DFT results

| Formula | Case | Theory | Remark | Result |
|---|---|---|---|---|
| gas-phase reaction HfCp(NEt2)3 → HfCp(NEt2)2 + NEt2 | - | a collision-limit estimate on r2SCAN-D4//PBE0-D3(BJ) | not checked against measurements | log10 of an upper bound on the high-pressure rate constant in s⁻¹ (200 °C) -16.3; log10 of an upper bound on the high-pressure rate constant in s⁻¹ (300 °C) -9.8; log10 of an upper bound on the high-pressure rate constant in s⁻¹ (400 °C) -5.3 |
| gas-phase reaction YCp2(NiPr2) → YCp2 + NiPr2 | - | a collision-limit estimate on PBE0-D3(BJ) | not checked against measurements | log10 of an upper bound on the high-pressure rate constant in s⁻¹ (200 °C) -16.7; log10 of an upper bound on the high-pressure rate constant in s⁻¹ (300 °C) -10.1; log10 of an upper bound on the high-pressure rate constant in s⁻¹ (400 °C) -5.5 |
| gas-phase reaction WCl5(OH) → WCl5 + OH | - | a collision-limit estimate on ωB97M-V//PBE0-D3(BJ) | not checked against measurements; spin-orbit coupling is treated only roughly | log10 of an upper bound on the high-pressure rate constant in s⁻¹ (200 °C) -10.9; log10 of an upper bound on the high-pressure rate constant in s⁻¹ (300 °C) -6.0; log10 of an upper bound on the high-pressure rate constant in s⁻¹ (400 °C) -2.5 |
| the gas-phase reaction NbCl5(py) → NbCl5 + pyridine | py: pyridine | a collision-limit estimate on CCSD(T)//PBE0-D3(BJ) | not checked against measurements | log10 of an upper bound on the high-pressure rate constant in s⁻¹ (200 °C) 5.9; log10 of an upper bound on the high-pressure rate constant in s⁻¹ (300 °C) 8.1; log10 of an upper bound on the high-pressure rate constant in s⁻¹ (400 °C) 9.7 |
| gas-phase reaction Zr(MeCp)(OtBu)3 → Zr(MeCp)(OtBu)2 + OtBu | - | a collision-limit estimate on ωB97M-V//PBE0-D3(BJ) | not checked against measurements | log10 of an upper bound on the high-pressure rate constant in s⁻¹ (200 °C) -30.2; log10 of an upper bound on the high-pressure rate constant in s⁻¹ (300 °C) -21.3; log10 of an upper bound on the high-pressure rate constant in s⁻¹ (400 °C) -15.1 |
| gas-phase reaction CoCp(CO)(NMe3) → CoCp(CO) + NMe3 | - | a collision-limit estimate on PBE0-D3(BJ) | not checked against measurements; a ground state's spin is unsure; at the collision or kT/h limit | log10 of an upper bound on the high-pressure rate constant in s⁻¹ (400 °C) 13.1 |
| gas-phase reaction SbCl2(NEtMe) → SbCl2 + NEtMe | - | a collision-limit estimate on PBE0-D3(BJ) | not checked against measurements | log10 of an upper bound on the high-pressure rate constant in s⁻¹ (200 °C) -5.0; log10 of an upper bound on the high-pressure rate constant in s⁻¹ (300 °C) -0.7; log10 of an upper bound on the high-pressure rate constant in s⁻¹ (400 °C) 2.3 |
| the gas-phase reaction SnCl(OH)3 → SnCl(OH)2 + OH | - | a collision-limit estimate on r2SCAN-D4//PBE0-D3(BJ) | not checked against measurements | log10 of an upper bound on the high-pressure rate constant in s⁻¹ (200 °C) -20.4; log10 of an upper bound on the high-pressure rate constant in s⁻¹ (300 °C) -13.8; log10 of an upper bound on the high-pressure rate constant in s⁻¹ (400 °C) -9.2 |
| the gas-phase reaction GaEt3(SMe2) → GaEt3 + Me2S | - | a collision-limit estimate on ωB97M(2)//PBE0-D3(BJ) | not checked against measurements | log10 of an upper bound on the high-pressure rate constant in s⁻¹ (200 °C) 12.0; log10 of an upper bound on the high-pressure rate constant in s⁻¹ (300 °C) 13.0 |
| gas-phase reaction ZnPh2 → ZnPh + Ph | - | a collision-limit estimate on CCSD(T)//PBE0-D3(BJ) | not checked against measurements | log10 of an upper bound on the high-pressure rate constant in s⁻¹ (200 °C) -20.5; log10 of an upper bound on the high-pressure rate constant in s⁻¹ (300 °C) -13.5; log10 of an upper bound on the high-pressure rate constant in s⁻¹ (400 °C) -8.5 |
| the gas-phase reaction Cr(acac)3 → Cr(acac)2 + acac | acac: acetylacetonato | a collision-limit estimate on r2SCAN-D4//PBE0-D3(BJ) | not checked against measurements | log10 of an upper bound on the high-pressure rate constant in s⁻¹ (200 °C) -16.6; log10 of an upper bound on the high-pressure rate constant in s⁻¹ (300 °C) -9.9; log10 of an upper bound on the high-pressure rate constant in s⁻¹ (400 °C) -5.2 |
| the gas-phase reaction TiCp2H2 → TiCp2H + H | - | a collision-limit estimate on ωB97M-V//PBE0-D3(BJ) | not checked against measurements | log10 of an upper bound on the high-pressure rate constant in s⁻¹ (200 °C) -6.9; log10 of an upper bound on the high-pressure rate constant in s⁻¹ (300 °C) -2.8; log10 of an upper bound on the high-pressure rate constant in s⁻¹ (400 °C) 0.1 |
| gas-phase reaction ZrCl(NMe2)3 → Zr(NMe2)3 + Cl | - | a collision-limit estimate on r2SCAN-D4//PBE0-D3(BJ) | not checked against measurements | log10 of an upper bound on the high-pressure rate constant in s⁻¹ (200 °C) -40.9; log10 of an upper bound on the high-pressure rate constant in s⁻¹ (300 °C) -30.8; log10 of an upper bound on the high-pressure rate constant in s⁻¹ (400 °C) -23.7 |
| gas-phase reaction SnMe3(SiH3) → SnMe2(SiH3) + Me | - | a collision-limit estimate on CCSD(T)//PBE0-D3(BJ) | not checked against measurements | log10 of an upper bound on the high-pressure rate constant in s⁻¹ (200 °C) -12.8; log10 of an upper bound on the high-pressure rate constant in s⁻¹ (300 °C) -7.3; log10 of an upper bound on the high-pressure rate constant in s⁻¹ (400 °C) -3.4 |
| gas-phase reaction GaFCl2 → GaCl2 + F | - | a collision-limit estimate on r2SCAN-D4//PBE0-D3(BJ) | not checked against measurements | log10 of an upper bound on the high-pressure rate constant in s⁻¹ (200 °C) -37.7; log10 of an upper bound on the high-pressure rate constant in s⁻¹ (300 °C) -28.2; log10 of an upper bound on the high-pressure rate constant in s⁻¹ (400 °C) -21.5 |
| gas-phase reaction SnH3(SH) → SnH3 + SH | - | a collision-limit estimate on r2SCAN-D4//PBE0-D3(BJ) | not checked against measurements | log10 of an upper bound on the high-pressure rate constant in s⁻¹ (200 °C) -15.7; log10 of an upper bound on the high-pressure rate constant in s⁻¹ (300 °C) -10.1; log10 of an upper bound on the high-pressure rate constant in s⁻¹ (400 °C) -6.1 |
| gas-phase reaction CoCp(CO)2 → CoCp(CO) + CO | - | a collision-limit estimate on PBE0-D3(BJ) | not checked against measurements | log10 of an upper bound on the high-pressure rate constant in s⁻¹ (200 °C) 3.7; log10 of an upper bound on the high-pressure rate constant in s⁻¹ (300 °C) 6.2; log10 of an upper bound on the high-pressure rate constant in s⁻¹ (400 °C) 8.0 |
| gas-phase reaction Ti(NHtBu)(OMe)3 → Ti(OMe)3 + NHtBu | - | a collision-limit estimate on ωB97M-V//PBE0-D3(BJ) | not checked against measurements | log10 of an upper bound on the high-pressure rate constant in s⁻¹ (200 °C) -12.2; log10 of an upper bound on the high-pressure rate constant in s⁻¹ (300 °C) -6.3; log10 of an upper bound on the high-pressure rate constant in s⁻¹ (400 °C) -2.1 |
| gas-phase reaction GeH3Me → GeH3 + Me | - | a collision-limit estimate on PBE0-D3(BJ) | not checked against measurements | log10 of an upper bound on the high-pressure rate constant in s⁻¹ (200 °C) -17.1; log10 of an upper bound on the high-pressure rate constant in s⁻¹ (300 °C) -11.0; log10 of an upper bound on the high-pressure rate constant in s⁻¹ (400 °C) -6.7 |
| gas-phase reaction Rh(acnac)3 → Rh(acnac)2 + acnac | acnac: 4-methylamino-3-penten-2-onato | a collision-limit estimate on r2SCAN-D4//PBE0-D3(BJ) | not checked against measurements | log10 of an upper bound on the high-pressure rate constant in s⁻¹ (200 °C) -9.4; log10 of an upper bound on the high-pressure rate constant in s⁻¹ (300 °C) -3.9; log10 of an upper bound on the high-pressure rate constant in s⁻¹ (400 °C) -0.1 |
| the gas-phase reaction Ir(acac)(cod) → Ir(acac) + cod | acac: acetylacetonato, cod: 1,5-cyclooctadiene | a collision-limit estimate on ωB97M(2)//PBE0-D3(BJ) | not checked against measurements | log10 of an upper bound on the high-pressure rate constant in s⁻¹ (200 °C) -35.9; log10 of an upper bound on the high-pressure rate constant in s⁻¹ (300 °C) -26.0; log10 of an upper bound on the high-pressure rate constant in s⁻¹ (400 °C) -19.1 |
| gas-phase reaction As(OiPr)3 → As(OiPr)2 + OiPr | - | a collision-limit estimate on ωB97M-V//PBE0-D3(BJ) | not checked against measurements | log10 of an upper bound on the high-pressure rate constant in s⁻¹ (200 °C) -16.1; log10 of an upper bound on the high-pressure rate constant in s⁻¹ (300 °C) -9.7; log10 of an upper bound on the high-pressure rate constant in s⁻¹ (400 °C) -5.3 |
| the gas-phase reaction [InCl2I]2 → 2 InCl2I | - | a collision-limit estimate on r2SCAN-D4//PBE0-D3(BJ) | not checked against measurements | log10 of an upper bound on the high-pressure rate constant in s⁻¹ (200 °C) 5.5; log10 of an upper bound on the high-pressure rate constant in s⁻¹ (300 °C) 7.9; log10 of an upper bound on the high-pressure rate constant in s⁻¹ (400 °C) 9.6 |
| the gas-phase reaction Cu(acac)(NH3) → Cu(acac) + NH3 | acac: acetylacetonato | a collision-limit estimate on PBE0-D3(BJ) | not checked against measurements | log10 of an upper bound on the high-pressure rate constant in s⁻¹ (200 °C) 4.2; log10 of an upper bound on the high-pressure rate constant in s⁻¹ (300 °C) 6.4; log10 of an upper bound on the high-pressure rate constant in s⁻¹ (400 °C) 7.9 |
| gas-phase reaction BMe2(NHEt) → BMe2 + NHEt | - | a collision-limit estimate on ωB97M-V//PBE0-D3(BJ) | not checked against measurements | log10 of an upper bound on the high-pressure rate constant in s⁻¹ (200 °C) -40.7; log10 of an upper bound on the high-pressure rate constant in s⁻¹ (300 °C) -30.1; log10 of an upper bound on the high-pressure rate constant in s⁻¹ (400 °C) -22.7 |
| gas-phase reaction MoEt4 → MoEt3 + Et | - | a collision-limit estimate on PBE0-D3(BJ) | not checked against measurements | log10 of an upper bound on the high-pressure rate constant in s⁻¹ (200 °C) -5.9; log10 of an upper bound on the high-pressure rate constant in s⁻¹ (300 °C) -1.3; log10 of an upper bound on the high-pressure rate constant in s⁻¹ (400 °C) 1.9 |
| gas-phase reaction Co(CO)2(NO)(NCMe) → Co(CO)2(NO) + MeCN | NCMe: acetonitrile | a collision-limit estimate on r2SCAN-D4//PBE0-D3(BJ) | not checked against measurements; the program warned about an electronic state | log10 of an upper bound on the high-pressure rate constant in s⁻¹ (200 °C) 4.8; log10 of an upper bound on the high-pressure rate constant in s⁻¹ (300 °C) 7.1; log10 of an upper bound on the high-pressure rate constant in s⁻¹ (400 °C) 8.7 |
| the gas-phase reaction As(SiMe3)3 → As(SiMe3)2 + SiMe3 | - | a collision-limit estimate on PBE0-D3(BJ) | not checked against measurements | log10 of an upper bound on the high-pressure rate constant in s⁻¹ (200 °C) -12.2; log10 of an upper bound on the high-pressure rate constant in s⁻¹ (300 °C) -6.5; log10 of an upper bound on the high-pressure rate constant in s⁻¹ (400 °C) -2.5 |
| gas-phase reaction Ge(thd)2 → Ge(thd) + thd | thd: 2,2,6,6-tetramethyl-3,5-heptanedionato | a collision-limit estimate on r2SCAN-D4//PBE0-D3(BJ) | not checked against measurements | log10 of an upper bound on the high-pressure rate constant in s⁻¹ (200 °C) -16.9; log10 of an upper bound on the high-pressure rate constant in s⁻¹ (300 °C) -10.2; log10 of an upper bound on the high-pressure rate constant in s⁻¹ (400 °C) -5.4 |
| gas-phase reaction CuMe → Cu + Me | - | a collision-limit estimate on PBE0-D3(BJ) | not checked against measurements | log10 of an upper bound on the high-pressure rate constant in s⁻¹ (200 °C) -9.2; log10 of an upper bound on the high-pressure rate constant in s⁻¹ (300 °C) -4.8; log10 of an upper bound on the high-pressure rate constant in s⁻¹ (400 °C) -1.7 |
| gas-phase reaction WF5Br → WF5 + Br | - | a collision-limit estimate on r2SCAN-D4//PBE0-D3(BJ) | not checked against measurements | log10 of an upper bound on the high-pressure rate constant in s⁻¹ (200 °C) -14.0; log10 of an upper bound on the high-pressure rate constant in s⁻¹ (300 °C) -8.5; log10 of an upper bound on the high-pressure rate constant in s⁻¹ (400 °C) -4.7 |
| the gas-phase reaction RuCpI(CO)2 → RuCp(CO)2 + I | - | a collision-limit estimate on PBE0-D3(BJ) | not checked against measurements | log10 of an upper bound on the high-pressure rate constant in s⁻¹ (200 °C) -9.3; log10 of an upper bound on the high-pressure rate constant in s⁻¹ (300 °C) -4.7; log10 of an upper bound on the high-pressure rate constant in s⁻¹ (400 °C) -1.5 |